DFT results

formula & symmetry & system & functional & remark & result \\
\hline
AuBaH$_{3}$ & R3m, #160 & - & SG4 & - & formation energy from the elements -0.31 eV/atom \\
InMg$_{5}$ & P4/mmm, #123 & - & LAK & - & formation energy from the elements -0.01 eV/atom \\
V5Pt & Cmmm & on the lattice of Ta5Pt & r²SCAN & doubtful & calculated band-gap energy 0.00 eV \\
Al$_{5}$As$_{3}$PSb & R3m, #160 & - & r2SCAN+D3(BJ)-ATM & - & m$_{h}$* (harmonic average over directions) 0.295 m_e \\
CdLi$_{2}$Rb$_{2}$Se$_{4}$Zn & C222, #21 & - & r²SCAN & - & static ε$_{r}$ 9.8 \\
Ge$_{2}$NbSc$_{2}$Zr & P-4m2, #115 & - & HSE06 & - & elastic constant C$_{33}$ 230.3 GPa; elastic constant C$_{44}$ 67.17 GPa; Poisson's ratio (Hill) 0.276 \\
AlGa$_{3}$N$_{2}$P$_{2}$ & P3m1, #156 & on the lattice of Ga3AlN2As2 & PET-OMat-S (machine-learned potential) & without LO-TO splitting & top zone-centre optical mode 528 cm-1 \\
CoRhAg2Te8 & C2/m & - & r2SCAN+rVV10 & - & formation energy from the elements -0.16 eV/atom \\
BiInS3 & Cmc21 & - & HSE06+D3(BJ) & - & formation energy from the elements -0.61 eV/atom \\
Bi$_{3}$Ga$_{3}$InP & Amm2, #38 & - & r²SCAN & - & lowest optical phonon frequency at Γ (imaginary shown as negative) 16.76 cm-1 \\
LaNiRhY & Amm2, #38 & - & r2SCAN+rVV10 & - & calculated band-gap energy 0.00 eV \\
C54 titanium digermanide & - & +1% biaxial strain in the (100) plane & MS-PBEl & - & average DOS within approximately ±0.2 eV of the Fermi level 0.364 states/eV per atom; E$_{strained}$ − E$_{unstrained}$ 2.985 meV/atom; mean biaxial stress (tension positive) 2.897 GPa \\
Ga2AlAs3 & P3m1 & +2.4% biaxial strain in the (0001) plane & PET-OMat-S (machine-learned potential) & - & E$_{strained}$ − E$_{unstrained}$ 12.10 meV/atom; mean biaxial stress (tension positive) 3.248 GPa \\
Ge$_{3}$S$_{5}$Se & Cm, #8 & - & rVV10 & - & atomic volume 21.0 A^3/atom \\
BN$_{3}$Sr$_{3}$ & P4/mmm, #123 & - & PET-MAD-S 1.6 (machine-learned potential) & - & formation energy from the elements -1.16 eV/atom \\
CsBrCl2 & R-3m & - & AFQMC & - & cohesive energy (E$_{coh}$) 2.478 eV/atom \\